formula, symmetry, case, functional, remark, result
alpha-gallium nitride, -, "Ca on the Ga site neighboring Sn on the Ga site (Ca_{Ga}–Sn_{Ga}), in its lowest form at each charge", HSEsol, not checked against measurements, (+/0) CTL above the VBM 0.22 eV; pressure coefficient of the (+1/0) charge transition level with respect to the valence band edge -2 meV/GPa; linear pressure coefficient of E_CBM − ε(+1/0) 38 meV/GPa
magnesium aluminate spinel, "Fd-3m, cubic", vanadium on the Al site, r²SCAN with HSE06 band edges, less sure for a partly filled d or f shell; the host's gap may be too narrow; this method missed its lab check, (2+/+) CTL above the VBM 1.60 eV; (2+/+) CTL below the CBM 5.58 eV; (+/0) CTL above the VBM 3.07 eV; (+/0) CTL below the CBM 4.11 eV; (0/-) CTL above the VBM 5.13 eV; (0/-) CTL below the CBM 2.05 eV
CdMg3Te4, "P-43m, cubic", "Co on the Cd site (Co_{Cd}), an ordered alloy", r²SCAN+rVV10 with HSE06 band edges, "spin-orbit coupling matters here, and is left out; less sure for a partly filled d or f shell; the host's gap may be too narrow; this method missed its lab check", (0/-) CTL above the VBM 2.18 eV; (0/-) CTL below the CBM 0.57 eV
2H-MoSe2, P63/mmc, interstitial Ag, DD-RSH-CAM, a lower state may be missing; a less sure level; may be too deep; less sure for a partly filled d or f shell; this method missed its lab check, (+/0) CTL above the VBM 1.18 eV; (+/0) CTL below the CBM 0.20 eV
monoclinic hafnium oxide, -, "Ni interstitial (Ni_{i}), net spin 1 μB at charge -1 and 0 μB at charge -2", HISS, one charge is never the lowest (negative U); this method missed its lab check, (-/2-) CTL above the VBM 5.92 eV; (-/2-) CTL below the CBM 0.65 eV
hexagonal lanthanum oxide, "P-3m1, trigonal", "Sb on the La site (Sb_{La}), net spin 0 μB at charge 0 and 1 μB at charge -1", hybrid DFT (HSE06), one charge is never the lowest (negative U), (0/-) CTL above the VBM 4.57 eV; (0/-) CTL below the CBM 0.67 eV
substitutional Si on the Sn site in a freestanding puckered SnSe monolayer, -, -, r²SCAN+rVV10, one charge is never the lowest in HSE06 (negative U); an unsure charge correction; such values missed their lab check, (2+/+) CTL above the VBM 0.21 eV; (2+/+) CTL below the CBM 1.18 eV; ε(+2/+1) vs. vacuum -4.45 eV
HZO, "P-1, triclinic", "Pd interstitial (Pd_{i}), an ordered alloy", r²SCAN with HSE06 band edges, a lower state may be missing; less sure for a partly filled d or f shell; the host's gap may be too narrow, (0/2-) CTL above the VBM 4.72 eV; (0/2-) CTL below the CBM 0.66 eV
monoclinic zirconia, "P21/c, monoclinic", "C on the O site neighboring Ga on the Zr site (C_{O}–Ga_{Zr}), in its lowest form at each charge", DD-r²SCAN, its two charges lie on unlike sites or axes; not checked against measurements, (+/3-) CTL above the VBM 3.85 eV; pressure coefficient of the (+1/-3) charge transition level with respect to the valence band edge 21 meV/GPa; linear pressure coefficient of E_CBM − ε(+1/-3) -20 meV/GPa
alpha-molybdenum trioxide, -, Au on the Mo site (Au_{Mo}), hybrid DFT (HSE06), "spin-orbit coupling matters here, and is left out; less sure for a partly filled d or f shell; a charge may not be stable; an unsure finite-size correction; the carriers may be the host's own; the host's gap is unsure", (4-/5-) CTL above the VBM 3.45 eV; (4-/5-) CTL below the CBM 0.07 eV
anatase titanium dioxide, -, "Co on the Ti site (Co_{Ti}), net spin 4 μB at charge -1 and 3 μB at charge -2", hybrid DFT (HSE06), -, (-/2-) CTL above the VBM 2.32 eV; (-/2-) CTL below the CBM 1.36 eV
wurtzite beryllium oxide, -, "H interstitial (H_{i}), net spin 1 μB at charge 0 and 0 μB at charge -1", HISS, one charge is never the lowest (negative U); this method missed its lab check, (0/-) CTL above the VBM 5.42 eV; (0/-) CTL below the CBM 5.42 eV
diamond cubic silicon, "Fd-3m, cubic", "Au on a lattice site neighboring the Fe interstitial (Au_{Si}–Fe_{i}), in its lowest form at each charge", DFT (r2SCAN), the spin is unsure, (0/-) CTL above the VBM 0.62 eV; pressure coefficient of the (0/-1) charge transition level with respect to the valence band edge 3 meV/GPa; linear pressure coefficient of E_CBM − ε(0/-1) -20 meV/GPa
Al3InP4, "P-43m, cubic", "Ti interstitial (Ti_{i}), an ordered alloy", hybrid DFT (HSE06), a lower state may be missing; less sure for a partly filled d or f shell; a charge may not be stable; the host's gap may be too narrow; this method missed its lab check, (4+/3+) CTL above the VBM 0.04 eV; (4+/3+) CTL below the CBM 2.36 eV
Se-substitutional Si in freestanding ML 1T-ZrSe2, -, -, r²SCAN+rVV10+SOC, "a shallow level, mostly set by the cell's size; depends on the cell's size; such values missed their lab check", (2+/+) CTL above the VBM 0.30 eV; (2+/+) CTL below the CBM 0.39 eV; ε(+2/+1) vs. vacuum -5.53 eV
cubic yttrium oxide, -, "Bi on the Y site (Bi_{Y}), in its lowest form at each charge", DFT (r2SCAN), its two charges lie on unlike sites or axes; not checked against measurements, (0/2-) CTL above the VBM 3.91 eV; pressure coefficient of the (0/-2) charge transition level with respect to the valence band edge 36 meV/GPa; linear pressure coefficient of E_CBM − ε(0/-2) -8 meV/GPa